With DFT (PBEsol), we obtain for Y_Hf in a stack of (010)-oriented m-HfO<sub>2</sub> between (001)-oriented TiN electrodes with an O excess of 7.5 nm⁻² (7-fold O-coordinated site in m-HfO<sub>2</sub>, 3.1 Å from the electrode's outermost plane at interface 1, 9.4×10¹³ cm⁻²) (remark: one site in one model; includes a wider rearrangement of the stack; only its sign was checked against measurements) a shift in electron barrier height (positive if the EWF increases) of 0.12 eV.